third transition state in the aqueous cleavage of the Si-O bond of SiF3-OZr(OH)3 (a cluster model of a silicate of Zr) by OH⁻, 3 further explicit waters, etchant at 1 mol/L, associative path; at this point: Si-O forms and H transfer by ωB97M-V/SMD//B3LYP-D4 → Si-O Wiberg bond order (bond to the leaving group) 0.56, intrinsic atomic orbital charge on the central Si 2.00 e, intrinsic atomic orbital charge on the leaving O -0.85 e, Si-O Wiberg bond order (forming bond) 0.04
gas-phase silylation MoH2(EtCp)2 + SiH4 → MoH2(EtCp)(SiH3) + EtCpH, EtCpH: 1-ethylcyclopentadiene by ωB97X-D3(BJ) (remark: an atom bridges the metal and another atom in the product) → reaction entropy at 298 K and 1 bar 80.0 J/(mol K), zero-point contribution to the reaction enthalpy -4.2 kJ/mol
vacuum-separated ZrO2 (111) slab containing 6 cation layers and constructed from the monoclinic structure (space group P21/c), bare, doped with 1 Ge for Zr per 49 Å² cell, dopants in the second cation layer by one-shot HSE06 on r2SCAN+rVV10 orbitals and geometries (remark: not checked against measurements) → solution energy (taking up rutile GeO2 and giving off monoclinic ZrO2) 0.725 eV per Ge
Si3H8* → SiH3SiH2* + SiH3* on the (111) face of NiSi, Ni/Si-terminated, with 6.9 Cl nm⁻² preadsorbed, 1.16 nm² cell by harmonic transition-state theory on optB88-vdW//rev-vdW-DF2 (remark: the same calculation in rev-vdW-DF2 missed its lab check on clean surfaces' barriers) → log10 of the backward rate constant in s⁻¹ (300 °C, per site at unit coverages) -11.2, log10 of the reaction probability per collision from the gas (300 °C, if the layer doesn't block it) -20.5
hafnium(IV) oxide in No. 29, Ta replacing Hf neighboring H at an interstitial site, charge 0, C1 symmetry by HSE06 at r2SCAN's lattice → bond length H-Ta (at the defect) 1.761 Å
dissociation of adsorbed OCHCH2CO into adsorbed OCCH2CO and H on Ir(100) by RPBE//rev-vdW-DF2 → activation barrier from the adsorbed reactant 0.34 eV
single O atom inserted into amorphous TiB2, in one cell, at the most stable site, with nearby atoms Ti 1.92, Ti 1.96, Ti 1.99, Ti 2.12 Å away, without zero-point energy by RPBE on rescaled r2SCAN geometries (remark: not checked against measurements; a learned potential made the glass) → solution energy at the most stable site (per atom, from triplet O2 gas) -3.18 eV
amorphous indium zinc oxide with an atomic In:Zn ratio of 1:3, Zn atom (bonded to 4 O; 2.37 Å from the defect) (the higher in shift of 2 such) at interstitial H (charge -1; as H on metal; nearest metals Zn at 1.6 Å, Zn at 2.4 Å, Zn at 2.4 Å, Zn at 2.7 Å and Zn at 3.2 Å) by r2SCAN (remark: not checked against measurements; a learned potential made the glass; usually not the lowest form at this charge; includes a lasting rearrangement of the glass; without the cell's charged background, about 0.2 eV higher per unit of positive charge; with the core hole its sign may differ) → initial-state Zn 1s binding-energy shift (relative to its element's mean in the defect-free film) -0.05 eV, initial-state Zn 1s binding-energy shift (relative to the same atom without the defect) -0.15 eV
aluminium nitride, Ti replacing Al neighboring Zr replacing Al, charge -2, atom: Zr with 5 N at 2.09 to 2.62 Å and 1 Ti at 2.60 Å, part of the defect by r2SCAN → Bader charge of Zr (ground state) 1.45 e
amorphous gallium zinc oxide with an atomic Ga:Zn ratio of 1:2, Ga atom (bonded to 5 O; 3.77 Å from the defect) at an O vacancy with one H 2.6 Å away (charge -1; as H on metal; the missing O was bonded to 4 Zn; the metals nearest to the vacant site are Zn at 1.5 Å, Zn at 1.6 Å, Zn at 1.8 Å, Zn at 2.1 Å and Zn at 3.5 Å) by r2SCAN (remark: not checked against measurements; a learned potential made the glass; metals trap two of the electrons, and in HSE06 such forms are almost never as stable as charge +1; without the cell's charged background, about 0.2 eV higher per unit of positive charge; with the core hole its sign may differ) → initial-state Ga 1s binding-energy shift (relative to its element's mean in the defect-free film) 0.12 eV, initial-state Ga 1s binding-energy shift (relative to the same atom without the defect) -0.06 eV
wurtzite Al0.67Sc0.33N with Hf on 4.17% of the cation sites and C on 4.17% of the anion sites, stress-free, one quasi-random Al30Sc16Hf2C2N46 cell, uniform polarization reversal through the layered hexagonal structure by r2SCAN+rVV10 (remark: not checked against measurements) → switching barrier 75.5 meV per formula unit, energy of the reversed state relative to the start, with the dopants left in place 7.5 meV per formula unit, spontaneous polarization (half the charge switched along c) 101.6 μC/cm²
bare (111)-oriented palladium surface, ordered monolayer of the amine C12H27N (R-NH2 → RNH2*, R = dodecyl), 4.36 molecules per nm², 2 per cell by rev-vdW-DF2 (remark: this kind of calculation missed its lab check; r2SCAN+rVV10's magnetism here may be an artefact; such changes were mostly too negative) → change in work function on coating -2.99 eV
reaction Ti(CH3CH(CH3)O)4* → Ti(CH3CH(CH2)O)(CH3CH(CH3)O)3* + H* on Si/Ti-terminated C54-TiSi2(131) (axes a < b < c) by rev-vdW-DF2 → C-H distance in the transition state (breaking bond) 1.66 Å, magnitude of the transition state's imaginary frequency (rigid slab) 859 cm-1, net Bader charge on the adsorbate in the transition state -0.98 e, zero-point correction to the forward barrier -0.18 eV
zinc monoselenide, Co replacing Zn, in its lowest form at each charge by r2SCAN (remark: not checked against measurements) → isotropic principal value of the elastic dipole (positive if it expands the crystal) (charge 0) -0.9 eV
bare rutile SnO2(110), ordered monolayer of the sulfonic acid C4H10O3S (R-SO3H → RSO3* + H*, R = butyl, H* on a surface anion) by BEEF-vdW on rev-vdW-DF2 geometries (remark: not checked against measurements; sensitive to the slab's thickness; a small difference, which magnifies errors; at one density or more, not every molecule is bonded to the surface) → reaction energy per added molecule (on going from 3.11 to 4.66 per nm², negative if favourable) -0.7 eV
amorphous indium zinc oxide with an atomic In:Zn ratio of 5:1, O atom (bonded to 3 In and 1 Zn; 2.25 Å from the defect) at an O vacancy holding two H (charge 0; as two H on metals; the missing O was bonded to 2 In and 1 Zn; nearest metals Zn at 1.9 Å, In at 2.2 Å, In at 2.4 Å, Zn at 3.2 Å and In at 3.4 Å) by r2SCAN (remark: such values missed their lab check; a learned potential made the glass; the structure isn't a minimum in HSE06) → quadrupole coupling C_Q of ¹⁷O 4.42 MHz, field-gradient asymmetry η 0.53